Task: estimate the PBEsol on HSE06 geometries result for the Si_Hf–Cuᵢ complex in monoclinic HfO₂ (P2₁/c, #14) (charge state 0, total spin 1/2, approximate point group C1).
Answer: net unpaired spin on all copper atoms combined 0.34 electrons, net unpaired spin on all hafnium atoms combined 0.05 electrons, net unpaired spin on all oxygen atoms combined 0.34 electrons and net unpaired spin on all silicon atoms combined 0.27 electrons